Simulation summary

a-InGaZnO<sub>4</sub>, O atom (bonded to 2 Ga and 1 Zn; 3.37 Å from the defect) at an O vacancy holding one H (charge -1; as H on metal; the missing O was bonded to 1 In and 3 Zn; nearest metals Zn at 1.7 Å, Zn at 1.9 Å, Zn at 2.6 Å, In at 3.1 Å and Ga at 3.3 Å) / LAK on r2SCAN geometries (remark: such values missed their lab check; a learned potential made the glass; metals trap two of the electrons, and in HSE06 such forms are almost never as stable as charge +1) / ¹⁷O quadrupole coupling C_Q (eQV_zz/h) 4.49 MHz
cubic Ru (elemental ruthenium) (space group Fm-3m), in tension along [111], other stresses relaxed / PBEsol (remark: the same calculation in r2SCAN missed its lab check; in r2SCAN an instability sets in before the peak) / ideal tensile strength (ITS, first local maximum in true stress) 54.5 GPa
low quartz (silicon(IV) oxide), F at the O position, charge +1, C1 symmetry, atom: the defect's F, with 2 Si as neighbours / r2SCAN / maximum eigenvalue of the atom's 3×3 on-site Hessian block (all other atoms frozen) 20.7 eV/Å² / second-largest eigenvalue of the single-atom Hessian (all other atoms frozen) 7.50 eV/Å² / smallest eigenvalue of the on-site force-constant matrix with all other atoms held fixed 4.28 eV/Å²
(benzene)(1,3-cyclohexadiene)ruthenium adsorbed on hydroxylated monoclinic HfO2(-111), with 2.3 terminal OH and 2.3 bridging OH per nm², coverage 0.76 per nm², intact / r2SCAN+rVV10 / min. d(H–Hf), adsorbate H to surface Hf 2.43 Å / largest Δr(Ru–C) upon adsorption 0.021 Å
MeCHO adsorbed on Si(100)-(2×1), with one Cl on each dimer atom, coverage 0.85 per nm², intact / HSE06-D3//r2SCAN+rVV10 (remark: not checked against measurements; at best metastable, as a reacted form is lower in r2SCAN+rVV10) / adsorption energy, negative when adsorption is favourable -0.22 eV